DFT results

1. gas-phase dissociative electron attachment e⁻ + Ru(CO)4(OH2) → Ru(CO)3(OH2)⁻ (as loosely held pieces) + CO: r²SCAN-D4//ωB97X-D3(BJ) (remark: not checked against measurements) thermochemical threshold energy at 0 K -0.14 eV
2. Br-loss channel forming CClI⁻ in DEA to gaseous CClBrI: PBE0-D3(BJ)//ωB97X-D3(BJ) (remark: not checked against measurements) thermochemical threshold energy at 0 K 0.53 eV
3. dissociation of an isolated NbO(OH)2 molecule into Nb(OH)2 and O⁻ upon capture of a free electron: ωB97M-V//ωB97X-D3(BJ) (remark: not checked against measurements) thermochemical threshold energy at 0 K 5.73 eV
4. dissociation of an isolated ZrF2Cl molecule into ZrFCl and F⁻ upon capture of a free electron: B2GP-PLYP-D3(BJ)//ωB97X-D3(BJ) (remark: not checked against measurements) thermochemical threshold energy at 0 K 3.54 eV
5. dipolar dissociation (DD) channel e⁻ + SiF2I2 → I⁻ + [SiF2I]⁺ + e⁻ (gas phase): B2GP-PLYP-D3(BJ)//ωB97X-D3(BJ) (remark: not checked against measurements) thermochemical threshold energy at 0 K 8.32 eV
6. gas-phase dissociative electron attachment e⁻ + Ga(C5Me5)Me2 → GaMe2⁻ + C5Me5: B2GP-PLYP-D3(BJ)//ωB97X-D3(BJ) (remark: not checked against measurements) thermochemical threshold energy at 0 K 1.94 eV
7. NbBr(g) + e⁻ → Nb(g) + Br⁻(g): B2GP-PLYP-D3(BJ)//ωB97X-D3(BJ) (remark: not checked against measurements) thermochemical threshold energy at 0 K 0.77 eV
8. DEA reaction of an isolated Cr(PF3) molecule yielding Cr⁻ and neutral PF3: CCSD(T)//ωB97X-D3(BJ) (remark: not checked against measurements) thermochemical threshold energy at 0 K -0.59 eV
9. dissociation of an isolated FeI2(CO)2 molecule into FeI(CO)2 and I⁻ upon capture of a free electron: r²SCAN-D4//ωB97X-D3(BJ) (remark: not checked against measurements; a ground state's spin is unsure) thermochemical threshold energy at 0 K -1.08 eV
10. dipolar dissociation (DD) channel e⁻ + AsOI2 → O⁻ + [AsI2]⁺ + e⁻ (gas phase): ωB97M-V//ωB97X-D3(BJ) (remark: not checked against measurements) thermochemical threshold energy at 0 K 10.01 eV
11. gas-phase dissociative ionization e⁻ + ZrMe4 → ZrMe3⁺ + CH3 + 2 e⁻: ωB97M-V//ωB97X-D3(BJ) (remark: not checked against measurements) thermochemical threshold energy at 0 K 9.51 eV
12. the gas-phase dissociative ionization e⁻ + Co(CO)4 → Co(CO)3⁺ + CO + 2 e⁻: PBE0-D3(BJ)//ωB97X-D3(BJ) (remark: not checked against measurements) thermochemical threshold energy at 0 K 8.47 eV
13. dissociative electron ionisation of an isolated NHBr2 molecule into NHBr⁺, atomic bromine and 2 outgoing electrons: r²SCAN-D4//ωB97X-D3(BJ) (remark: not checked against measurements; a ground state's spin is unsure) thermochemical threshold energy at 0 K 11.62 eV
14. F-loss channel forming AlH⁻ in DEA to gaseous AlHF: CCSD(T)//ωB97X-D3(BJ) (remark: not checked against measurements) thermochemical threshold energy at 0 K 5.07 eV
15. gas-phase EI fragmentation RhI3 + e⁻ → [RhI2]⁺ (rearrangement ion) + I + 2e⁻: ωB97M-V//ωB97X-D3(BJ) (remark: not checked against measurements; unsure, as CCSD(T) disagrees; includes a large, rough spin-orbit shift; a ground state's spin is unsure) thermochemical threshold energy at 0 K 10.00 eV
16. the gas-phase dissociative electron attachment e⁻ + IrCp(CO)(NCMe) → IrCp(NCMe)⁻ + CO, NCMe: acetonitrile: r²SCAN-D4//ωB97X-D3(BJ) (remark: not checked against measurements) thermochemical threshold energy at 0 K 1.90 eV
17. I-loss channel forming GeI⁻ in DEA to gaseous GeI2: CCSD(T)//ωB97X-D3(BJ) (remark: not checked against measurements) thermochemical threshold energy at 0 K 1.07 eV
18. the gas-phase dissociative ionization e⁻ + V(NH2)3 → V(NH2)2⁺ + NH2 + 2 e⁻: CCSD(T)//ωB97X-D3(BJ) (remark: not checked against measurements) thermochemical threshold energy at 0 K 10.47 eV
19. dissociative electron ionisation of an isolated C2H5Cl molecule into C2H5⁺, atomic chlorine and 2 outgoing electrons, parent molecule: chloroethane: PBE0-D3(BJ)//ωB97X-D3(BJ) thermochemical threshold energy at 0 K 11.70 eV
20. gas-phase dissociative ionization e⁻ + nBuOH → CH2CH2OH + C2H5⁺ + 2 e⁻, parent molecule: 1-butanol: r²SCAN-D4//ωB97X-D3(BJ) thermochemical threshold energy at 0 K 11.61 eV
21. the gas-phase dissociative electron attachment e⁻ + CF3CF=CHF → CHFCFCF2 + F⁻, parent molecule: (Z)-1,2,3,3,3-pentafluoropropene: CCSD(T)//ωB97X-D3(BJ) (remark: not checked against measurements) thermochemical threshold energy at 0 K 1.76 eV
22. loss of neutral TiCl3 on electron ionization of gaseous TiCl3(OAc) to leave a rearranged OAc⁺ cation and 2 free electrons: r²SCAN-D4//ωB97X-D3(BJ) (remark: not checked against measurements) thermochemical threshold energy at 0 K 12.06 eV
23. gas-phase dissociative ionization e⁻ + HfCl2(OiPr) → HfCl(OiPr)⁺ + Cl + 2 e⁻: B2GP-PLYP-D3(BJ)//ωB97X-D3(BJ) (remark: not checked against measurements) thermochemical threshold energy at 0 K 11.76 eV
24. dissociative electron attachment to gas-phase TiO(OH)2 producing TiO(OH)⁻ and OH: B2GP-PLYP-D3(BJ)//ωB97X-D3(BJ) (remark: not checked against measurements; a ground state's spin is unsure) thermochemical threshold energy at 0 K 4.34 eV